ωB97M-V//ωB97X-D3(BJ) gives the gas-phase oxidative addition RhH(PF3)3 + N2H4 → RhH(NH2)2(PF3)3 (remark: this method missed its lab check on transition metals' reaction enthalpies; a species has a lower, rearranged form; a species is a high-lying quintet, not what would really form) a ΔHr(T = 298 K) of 382.7 kJ mol⁻¹, a Gibbs free energy of reaction at 100 °C and 1 bar of 413.6 kJ mol⁻¹, a Gibbs free energy of reaction at 200 °C and 1 bar of 422.7 kJ mol⁻¹, a Gibbs free energy of reaction at 300 °C and 1 bar of 431.3 kJ mol⁻¹ and a Gibbs free energy of reaction at 400 °C and 1 bar of 439.6 kJ mol⁻¹.

PBE0-D3(BJ)//ωB97X-D3(BJ) predicts that the gas-phase ligand exchange via proton transfer Ta(CH₃)₃Cl₂ + CH₃C(O)OH → Ta(CH₃C(O)O)(CH₃)₂Cl₂ + CH₄ (remark: the same calculation in ωB97M-V missed its lab check on transition metals' reaction enthalpies) has a ΔHr(T = 298 K) of -146.0 kJ mol⁻¹.

ωB97M-V//ωB97X-D3(BJ) gives the gas-phase conversion of NbClF₄ to NbCl₂F₃ via protonolysis by HCl with release of HF (remark: this method missed its lab check on transition metals' reaction enthalpies) a ΔHr(T = 298 K) of 32.3 kJ mol⁻¹, a Gibbs free energy of reaction at 100 °C and 1 bar of 33.3 kJ mol⁻¹, a Gibbs free energy of reaction at 200 °C and 1 bar of 33.6 kJ mol⁻¹, a Gibbs free energy of reaction at 300 °C and 1 bar of 33.9 kJ mol⁻¹ and a Gibbs free energy of reaction at 400 °C and 1 bar of 34.2 kJ mol⁻¹.

PBE0-D3(BJ)//ωB97X-D3(BJ) gives the gas-phase protolysis Ru(CH3)Cp(CO)2 + HCOOH → Ru(HCOO)(CH3)(CO)2 + CpH (remark: the same calculation in ωB97M-V missed its lab check on transition metals' reaction enthalpies) a ΔHr(T = 298 K) of 97.2 kJ mol⁻¹.

PW6B95-D3(BJ)//ωB97X-D3(BJ) gives the gas-phase protolysis ScCl2F + HF → ScClF2 + HCl (remark: the same calculation in ωB97M-V missed its lab check on transition metals' reaction enthalpies) a ΔHr(T = 298 K) of -17.3 kJ mol⁻¹.

PW6B95-D3(BJ)//ωB97X-D3(BJ) predicts that the gas-phase ligand exchange via proton transfer MoF₅ + CH₃CH(CH₃)OH → Mo(CH₃CH(CH₃)O)F₄ + HF (remark: the same calculation in ωB97M-V missed its lab check on transition metals' reaction enthalpies) has a ΔHr(T = 298 K) of -39.5 kJ mol⁻¹.

CCSD(T)//ωB97X-D3(BJ) gives the gas-phase addition OsO4 + CH3OH → OsO3(CH3O)(OH) (remark: not checked against measurements) a ΔHr(T = 298 K) of 59.8 kJ mol⁻¹.

r2SCAN-D4//ωB97X-D3(BJ) predicts that the gas-phase ligand exchange between Ta(N(CH₃)₂)5 and SiH₂Cl₂ yielding TaH(N(CH₃)₂)4 and SiHCl₂N(CH₃)₂ (remark: not checked against measurements) has a ΔHr(T = 298 K) of -8.7 kJ mol⁻¹.

PW6B95-D3(BJ)//ωB97X-D3(BJ) predicts that the Zn(CH₃CH)(C₂H₅) + HCl abstraction channel of the gas-phase Cl + Zn(C₂H₅)₂ reaction has a ΔHr(T = 298 K) of -35.3 kJ mol⁻¹.

r2SCAN-D4//ωB97X-D3(BJ) predicts that the gas-phase conversion of SiH(CH₃)(OH)₂ to SiH(OH)₃ via protonolysis by H₂O with release of CH₄ has a ΔHr(T = 298 K) of -117.1 kJ mol⁻¹.

PW6B95-D3(BJ)//ωB97X-D3(BJ) gives the gas-phase conversion of MoF₆ to MoBrF₅ via protonolysis by HBr with release of HF (remark: the same calculation in ωB97M-V missed its lab check on transition metals' reaction enthalpies) a ΔHr(T = 298 K) of 22.2 kJ mol⁻¹.

PBE0-D3(BJ)//ωB97X-D3(BJ) gives the gas-phase oxidative addition RuCl4 + HCl → RuHCl5 (remark: the same calculation in ωB97M-V missed its lab check on transition metals' reaction enthalpies; a ground state's spin is unsure; spin-contaminated; a species has a lower, rearranged form) a ΔHr(T = 298 K) of 171.7 kJ mol⁻¹.

PW6B95-D3(BJ)//ωB97X-D3(BJ) predicts that the reaction CoCl₂ + (CH₃)₂NNH₂ → Co(CH₃N(CH₃)NH)Cl + HCl in the gas phase (remark: the same calculation in ωB97M-V missed its lab check on transition metals' reaction enthalpies) has a ΔHr(T = 298 K) of 61.1 kJ mol⁻¹.

CCSD(T)//ωB97X-D3(BJ) predicts that the gas-phase reaction between NiCl₂ and SiCl₃ yielding NiCl and SiCl₄ by abstraction (remark: the same calculation in ωB97M-V missed its lab check on transition metals' reaction enthalpies) has a ΔHr(T = 298 K) of -95.7 kJ mol⁻¹.

PW6B95-D3(BJ)//ωB97X-D3(BJ) predicts that the gas-phase reaction between SiH₂I₂ and CF₃ yielding SiHI₂ and CHF₃ by abstraction has a ΔHr(T = 298 K) of -81.5 kJ mol⁻¹.

r2SCAN-D4//ωB97X-D3(BJ) gives the gas-phase conversion of In(NH₂)₂Cl to In(NH₂)₃ via protonolysis by NH₃ with release of HCl a ΔHr(T = 298 K) of 116.6 kJ mol⁻¹.

PW6B95-D3(BJ)//ωB97X-D3(BJ) gives the gas-phase conversion of SiH(CH₃)₂(OCH₃) to SiH(CH₃)(OCH₃)₂ via protonolysis by CH₃OH with release of CH₄ a ΔHr(T = 298 K) of -116.6 kJ mol⁻¹.

r2SCAN-D4//ωB97X-D3(BJ) gives the reaction CoCl₂ + HN(CH₃)₂ → Co(N(CH₃)₂)Cl + HCl in the gas phase (remark: the same calculation in ωB97M-V missed its lab check on transition metals' reaction enthalpies) a ΔHr(T = 298 K) of 65.3 kJ mol⁻¹.

ωB97M-V//ωB97X-D3(BJ) predicts that the gas-phase protolysis Ta(CH3O)5 + N2H4 → Ta(NH2NH)(CH3O)4 + CH3OH (remark: this method missed its lab check on transition metals' reaction enthalpies) has a ΔHr(T = 298 K) of 32.3 kJ mol⁻¹, a Gibbs free energy of reaction at 100 °C and 1 bar of 39.7 kJ mol⁻¹, a Gibbs free energy of reaction at 200 °C and 1 bar of 40.9 kJ mol⁻¹, a Gibbs free energy of reaction at 300 °C and 1 bar of 41.9 kJ mol⁻¹ and a Gibbs free energy of reaction at 400 °C and 1 bar of 42.7 kJ mol⁻¹.

CCSD(T)//ωB97X-D3(BJ) gives the gas-phase ligand exchange NiCl2 + Si(CH3)3(N(CH3)2) → Ni(N(CH3)2)Cl + SiCl(CH3)3 (remark: not checked against measurements; a large T1 diagnostic) a ΔHr(T = 298 K) of 1.4 kJ mol⁻¹.

r2SCAN-D4//ωB97X-D3(BJ) predicts that the gas-phase ligand-exchange reaction Ti(N(CH₃)₂)4 + SiH₂I₂ → Ti(N(CH₃)₂)3I + SiH₂IN(CH₃)₂ (remark: not checked against measurements) has a ΔHr(T = 298 K) of -98.7 kJ mol⁻¹.

PW6B95-D3(BJ)//ωB97X-D3(BJ) predicts that the homogeneous gas reaction in which Rh(CH₂CHCH₂)(CO) oxidatively adds HF to afford RhH(CH₂CHCH₂)F(CO) (remark: the same calculation in ωB97M-V missed its lab check on transition metals' reaction enthalpies) has a ΔHr(T = 298 K) of -6.1 kJ mol⁻¹.

CCSD(T)//ωB97X-D3(BJ) predicts that the gas-phase ligand exchange RuHCl(CO)3 + BH3 → RuH2(CO)3 + BH2Cl (remark: not checked against measurements) has a ΔHr(T = 298 K) of -1.9 kJ mol⁻¹.

r2SCAN-D4//ωB97X-D3(BJ) predicts that the gas-phase oxidative addition Rh(C2H4)2(acac) + N2H4 → Rh(C2H4)2(acac)(NH2)2 (acac: acetylacetonate) (remark: the same calculation in ωB97M-V missed its lab check on transition metals' reaction enthalpies) has a ΔHr(T = 298 K) of -2.5 kJ mol⁻¹.